{"compound": "gaseous NCl3", "system": "name: nitrogen trichloride", "method": "r2SCAN-D4//ωB97X-D3(BJ)", "remark": "not checked against measurements", "AIE [eV]": 9.41, "electron affinity at the fixed neutral geometry [eV]": 1.30, "adiabatic electron affinity with substantial bond lengthening in the anion [eV]": 2.72, "anion VDE (highly stretched anion) [eV]": 3.63}
{"compound": "gaseous (CH3)2CHNNNC(CH3)2", "method": "ωB97M-V//ωB97X-D3(BJ)", "remark": "not checked against measurements", "AIE [eV]": 7.83}
{"compound": "gaseous BiH", "system": "name: bismuth monohydride", "method": "ωB97M-V//ωB97X-D3(BJ)", "AIE [eV]": 8.01}
{"compound": "gaseous Ta(OH)", "system": "name: hydroxotantalum", "method": "B2GP-PLYP-D3(BJ)//ωB97X-D3(BJ)", "remark": "not checked against measurements; spin-contaminated; a ground state's spin is unsure", "AIE [eV]": 6.78}